rVV10 predicts that a neutral selenium interstitial (Se_i) in AlSbSe4 (C2/m, no. 12) (36-atom supercell, referenced to the pure elements) has a defect formation energy of 0.3 eV.
DFT (r2SCAN) predicts that a neutral Hf-on-Ti antisite (site 2 of 3) in Hf2Ti3VN6 (Pm) (24-atom cell, from the pure elements) (remark: doubtful) has a defect formation energy of 0.1 eV.
DFT (r2SCAN) predicts that the neutral palladium vacancy (VPd) in MnFePdNi (Cm, no. 8) (32-atom supercell, referenced to the pure elements) (remark: doubtful) has a defect formation energy of 1.7 eV.
hybrid DFT (HSE06) gives a neutral Co vacancy (site 2 of 2) in Co4PtNi3 (Pmma) (32-atom cell, from the pure elements) (remark: doubtful: it includes the strain energy of another functional's geometry) a defect formation energy of 1.5 eV.